DFT results

## CsN9Sr in C2/c, No. 15
r2SCAN results
averaged Cs self-IFC: 30 N/m
averaged Sr self-IFC: 90 N/m
averaged N self-IFC: 693 N/m